Task: estimate the CHGNet 0.3.0 (machine-learned potential) result for Ag5 Sr1 (space group P6/mmm).
Answer: softest optical mode frequency at q = 0 (negative if unstable) 17.19 cm^-1

Q: What does HSE06 give for Ba2 O9 Sc4 Sr1 (space group R-3m) (remark: doubtful: the cell and its end members may not have kept one structure)?
A: The energy of mixing ΔE$_{mix}$ (reference states: Ba$_{3}$Sc$_{4}$O$_{9}$ and Sr$_{3}$Sc$_{4}$O$_{9}$, both in space group R-3m) is 13.16 meV/atom.

Q: What does HSE06 give for FrPdH (space group Cmcm)?
A: The transverse sound velocity v$_{t}$ of the polycrystalline aggregate is 0.897 km s⁻¹ and the elastic-constant Debye temperature T$_{D}$ is 98.39 K.

Q: What does PBEsol give for niobium digermanide (NbGe$_{2}$) (space group Fddd)?
A: The near-Fermi-level density of states (DOS, window half-width ≈ 0.2 eV) is 0.438 states/eV per atom, the VRH shear modulus G is 94.71 GPa, the polycrystalline Young's modulus (Hill) is 235.7 GPa, the direction-averaged Drude plasma frequency is 3.988 eV, the orientation-averaged ρλ product is 15.87 10⁻¹⁶ Ω m² and the Poisson's ratio (Voigt–Reuss–Hill average) is 0.244.

Q: What does MACE-MPA-0 (machine-learned potential) give for As5 P1 Ta6 (space group P-62m)?
A: The softest optical mode frequency at q = 0 (negative if unstable) is 88.02 cm^-1.

Task: estimate the SOGGA result for Cu2O (space group Pn-3m) (+1.5% shear strain between [110] and [001]).
Answer: E$_{strained}$ − E$_{unstrained}$ 0.033 meV/atom and σ$_{shear}$ 0.035 GPa

Q: What does MACE-MPA-0 (machine-learned potential) give for O3 Ti1 (space group P6$_{3}$/mmc)?
A: The average volume per atom is 14 A^3/atom.

Q: What does HSE06 give for As4 Cd2 Ge1 Si1 (space group I-42m)?
A: The average volume per atom is 25 A^3/atom.

Q: What does PBEsol give for Au1 Pd1 Sn1 (space group Imm2)?
A: The near-Fermi-level density of states (DOS, window half-width ≈ 0.4 eV) is 0.378 states/eV per atom, the maximum zone-centre vibrational frequency of the computational cell is 191.9 cm^-1, the direction-averaged Drude plasma frequency is 6.274 eV and the orientation-averaged ρλ product is 11.20 10⁻¹⁶ Ω m².

Task: estimate the MS-B86bl result for Pt1 Sr2 Zn1 (space group R3m).
Answer: calculated energy band gap 0.0 eV

Task: estimate the r²SCAN+rVV10 result for BaSrAl4S4Se4 (space group C222) (remark: doubtful: it includes the strain energy of another functional's geometry).
Answer: energy of mixing ΔE$_{mix}$ (reference states: BaAl$_{2}$S$_{2}$Se$_{2}$ and SrAl$_{2}$S$_{2}$Se$_{2}$, both in space group Cccm) 2.552 meV/atom

Task: estimate the HSE06 result for alpha-beryllium oxide.
Answer: calculated minimum vertical band gap 9.586 eV
Experiment gives BeO (P63mc) a band gap of 10.5 eV (300 K, average over anisotropy).